Crystal	Symmetry	System	Method	Computed band gap E$_{g}$ [eV]	observed
ScGaO3	C2/c	-	r2SCANh	5.04	-
Fe3Co3Pt2	Fmmm	-2.25% biaxial strain in the (010) plane	PBEsol	0.00	-
IrCu$_{2}$Al$_{4}$	Cmmm	at 1.5 GPa	HSE06	0.00	-
C$_{3}$H$_{5}$I$_{5}$NNb	Pna2$_{1}$	-	HSE06+D3(BJ)	1.60	-
C6H8N2O2	P21/c	at 0.5 GPa	GAM	2.24	-
C$_{6}$Al$_{2}$Cl$_{10}$N$_{2}$S$_{4}$	P$\bar{1}$	at 1.5 GPa	DD-RSH-CAM	2.30	-
CBrN	Pmmn	+1.6% biaxial strain in the (010) plane	DD-r2SCANH	8.75	-
CrNb$_{2}$CN$_{2}$	I4/mmm	-	v2-sregTM	0.00	-
MgTi$_{3}$Co$_{4}$	R$\bar{3}$m	-	v2-sregTM	0.00	-
chalcopyrite CuAlS$_{2}$	-	-	rVV10	1.73	band gap = 3.5 eV (chalcopyrite)
ScTaPd$_{6}$	P4/mmm	-	optPBE-vdW	0.00	-
C$_{5}$H$_{8}$N$_{4}$O$_{4}$	Cc	-	r2SCAN+D3(BJ)	3.84	-
Bi2Sb2Se3Te3	Pm	-	HSE06	0.00	-
TaV$_{7}$	I4/mmm	+4.5% shear strain between [001] and [100]	r2SCAN+SOC	0.00	-
Zn$_{5}$STe$_{4}$	I$\bar{4}$	-	PBEsol	1.28	-
PtN2	Pa-3	-1.6% biaxial strain in the (001) plane	HSE06	2.79	-